Compound & Symmetry & Case & Theory & Remark & Result \\
\hline
PtNiPdSi2 & Pmc21 & - & r2SCAN meta-GGA & - & DOS near EF (about ±0.2 eV) 0.140 states/eV per atom \\
Ni2Co2Fe & R3m & -1.5% biaxial strain in the (0001) plane & HSEsol & doubtful: the run may have ended in a false, metastable or unconverged electronic or spin state & DOS near EF (about ±0.2 eV) 0.439 states/eV per atom; spin polarization P close to the Fermi level -55.08 %; maximum spin magnetic moment on a single atom 3.034 μ_B \\